First-principles data

* Mg₂MnNi₃ intermetallic (P6₃/mmc, No. 194), (101̄0) face, film thickness 4.2 Å: PBEsol+SOC electronic density of states near the Fermi level (within about 0.2 eV) 0.814 states/eV per atom, largest atomic spin magnetic moment 3.105 μ_B, largest single-atom μ_orb (magnitude) 0.029 μ_B
* TiNiAg intermetallic (I4mm, No. 107), (110) face, film thickness 13.4 Å: LDA electronic density of states near the Fermi level (within about 0.2 eV) 0.650 states/eV per atom
* η-AuSn₄ (Ccce, No. 68): optB88-vdW electronic density of states near the Fermi level (within about 0.2 eV) 0.443 states/eV per atom
* vanadium selenide (V₂Se) (P4/nmm, No. 129), free-standing 2D crystal, N = 2 layers: LDA+SOC electronic density of states near the Fermi level (within about 0.2 eV) 0.835 states/eV per atom
* niobium selenide (NbSe₅) (Cmcm, No. 63), free-standing 2D crystal, N = 2 layers: r2SCAN electronic density of states near the Fermi level (within about 0.2 eV) 0.298 states/eV per atom
* Pt₄PdZn₅ intermetallic (P4/mmm, No. 123), (110) face, film thickness 6.0 Å: r²SCAN+SOC (remark: doubtful) electronic density of states near the Fermi level (within about 0.2 eV) 0.299 states/eV per atom
* PdAu₃Sn₆ intermetallic (P3m1, No. 156): HSE06 electronic density of states near the Fermi level (within about 0.2 eV) 0.366 states/eV per atom
* ZrTiZnGa intermetallic (I4̄m2, No. 119), (100) face, film thickness 8.3 Å: PBEsol electronic density of states near the Fermi level (within about 0.2 eV) 1.023 states/eV per atom
* scandium nickel antimonide (ScNi₂Sb) (P6₃/mmc, No. 194), (101̄0) face, film thickness 3.6 Å: EV93 (remark: doubtful: the average over energy may be far from the value at the Fermi level itself, and can even change the other way) electronic density of states near the Fermi level (within about 0.2 eV) 0.639 states/eV per atom
* CeO (Fm-3m): HSE03 electronic density of states near the Fermi level (within about 0.2 eV) 0.442 states/eV per atom, average Fermi velocity 2.752 10⁵ m/s
* Ca₃Mg₂Al₇ intermetallic, (100) surface slab, ~14 Å thick, indexed on the ordered crystal's axes, outermost Al replaced by Cd: PBEsol (remark: doubtful: a label or description may not fit the structure that was computed) electronic density of states near the Fermi level (within about 0.2 eV) 0.486 states/eV per atom
* PdIn₂ intermetallic (I4/mcm, No. 140): v2-sregTM (remark: doubtful) electronic density of states near the Fermi level (within about 0.2 eV) 0.368 states/eV per atom
* Ti₂Ag₅ intermetallic (I4/mmm, No. 139), (110) face, film thickness 4.1 Å: WC electronic density of states near the Fermi level (within about 0.2 eV) 0.837 states/eV per atom
* La₂Rh₂Bi intermetallic (P4/mbm, No. 127), (100) face, film thickness 11.5 Å: PBEsol (remark: doubtful) electronic density of states near the Fermi level (within about 0.2 eV) 0.666 states/eV per atom
* Mn4Co3Ni (I4/mmm), (100) surface, 4.0 Å film: r2SCAN electronic density of states near the Fermi level (within about 0.2 eV) 0.576 states/eV per atom, largest atomic spin magnetic moment 3.721 μ_B
* lanthanum cobalt manganite (R3̄, No. 148): PBEsol electronic density of states near the Fermi level (within about 0.2 eV) 0.529 states/eV per atom, degree of spin polarisation around E_F -84.61 %, isotropic shear modulus μ (Hill approximation) 44.80 GPa, VRH Young's modulus 124.1 GPa, stiffness matrix element C11 241.3 GPa, stiffness matrix element C12 167.1 GPa
* platinum bismuth telluride (Pt₃Bi₄Te₂) (P31m, No. 157), (101̄0) face, film thickness 6.1 Å: PBEsol electronic density of states near the Fermi level (within about 0.2 eV) 0.472 states/eV per atom
* Sc₅Rh₄Sn intermetallic (P4/mmm, No. 123): r2SCAN electronic density of states near the Fermi level (within about 0.2 eV) 0.326 states/eV per atom
* Mg₇InSn₂ intermetallic (I4/mmm, No. 139): MS-B86bl electronic density of states near the Fermi level (within about 0.2 eV) 0.234 states/eV per atom
* TiMo4 (R-3m), (0001) surface, 9.1 Å film: LDA electronic density of states near the Fermi level (within about 0.2 eV) 0.803 states/eV per atom
* ScZr8, (10-10) film, about 7 Å thick ({11-20} on the underlying hexagonal axes), with Ta for the outermost Zr: HSE06 electronic density of states near the Fermi level (within about 0.2 eV) 1.376 states/eV per atom
* manganese antimonide (Mn₃Sb), (111) surface slab, thickness of about 9 Å, with substitution of the outermost Mn by Fe: PBEsol electronic density of states near the Fermi level (within about 0.2 eV) 0.722 states/eV per atom, degree of spin polarisation around E_F 1.79 %, largest atomic spin magnetic moment 2.330 μ_B
* Ge₃MoSi₃W₂ (I4mm, No. 107), (110) face, film thickness 9.2 Å: HSE06 electronic density of states near the Fermi level (within about 0.2 eV) 0.360 states/eV per atom
* titanium molybdenum silicide (Ti₂Mo₃Si₃) (Ibam, No. 72), (010) face, film thickness 9.7 Å: LDA electronic density of states near the Fermi level (within about 0.2 eV) 0.768 states/eV per atom